{"compound": "gas-phase reaction Al(CH3CH(CH3)O)I2 → Al(CH3CHO)I2 + CH3", "method": "ωB97M(2)//PBE0-D3(BJ)", "remark": "not checked against measurements", "reaction enthalpy at 298 K [kJ/mol]": 374.3}